Computed values

CsYHgBr₆ (cesium yttrium mercury bromide) [P312], external pressure of 3 GPa
functional: r²SCAN+D3(BJ)
remark: without LO-TO splitting
highest-frequency Γ mode without LO–TO splitting: 217 cm^-1

Zr₃Ti₆CN₂ [C2/m], ε_biax = +2.4% in the (001) plane, all other strains zero
functional: r²SCAN
remark: without LO-TO splitting
highest-frequency Γ mode without LO–TO splitting: 622 cm^-1

intermetallic NbW₆ [R-3m]
functional: MACE-MPA-0 (machine-learned potential)
remark: without LO-TO splitting
highest-frequency Γ mode without LO–TO splitting: 241 cm^-1

Mn [R-3m]
functional: GGA-PBEsol
remark: without LO-TO splitting
highest-frequency Γ mode without LO–TO splitting: 294 cm^-1

CdAsSe₃ [R-3], keeping the CdPSe₃ lattice
functional: r²SCAN+D3(BJ)
remark: without LO-TO splitting
highest-frequency Γ mode without LO–TO splitting: 305 cm^-1

MgHgSe₂ (magnesium mercury selenide) [R3m]
functional: GGA-PBEsol
remark: without LO-TO splitting
highest-frequency Γ mode without LO–TO splitting: 270 cm^-1

Sc₂NiAs (scandium nickel arsenide) [Amm2], ε_biax = -3% in the (001) plane, all other strains zero
functional: PET-OMat-S (machine-learned potential)
remark: without LO-TO splitting
highest-frequency Γ mode without LO–TO splitting: 289 cm^-1

Cs₄AuHCl₂ [P2/m], under uniaxial strain of +1% in the [010] direction
functional: GGA-PBEsol
remark: without LO-TO splitting
highest-frequency Γ mode without LO–TO splitting: 413 cm^-1

In₃AlAs₂Sb₂ [Pmm2], under uniaxial strain of +3% in the [010] direction
functional: r²SCAN
remark: without LO-TO splitting
highest-frequency Γ mode without LO–TO splitting: 316 cm^-1

intermetallic Ni₂AuIn [P4/mmm]
functional: r²SCAN
remark: without LO-TO splitting
highest-frequency Γ mode without LO–TO splitting: 224 cm^-1

intermetallic MnGa₄ [Pnnm]
functional: SevenNet-0 (machine-learned potential)
remark: not the ground state; without LO-TO splitting
highest-frequency Γ mode without LO–TO splitting: 228 cm^-1

spinel zinc silicate
functional: r²SCAN
remark: without LO-TO splitting
highest-frequency Γ mode without LO–TO splitting: 829 cm^-1

cobalt monoboride (CoB) [Pnma], biaxial ε_∥ = +3%, (010) plane
functional: MACE-MPA-0 (machine-learned potential)
remark: without LO-TO splitting
highest-frequency Γ mode without LO–TO splitting: 711 cm^-1

silver antimony sulfide (AgSbS₂) [Pnma]
functional: SevenNet-0+D3(BJ) (machine-learned potential)
remark: without LO-TO splitting
highest-frequency Γ mode without LO–TO splitting: 316 cm^-1

CsSbTe2 [R3m]
functional: GGA-PBEsol
remark: without LO-TO splitting
highest-frequency Γ mode without LO–TO splitting: 151 cm^-1

intermetallic TaNbFe [Imma]
functional: GGA-PBEsol
remark: without LO-TO splitting
highest-frequency Γ mode without LO–TO splitting: 348 cm^-1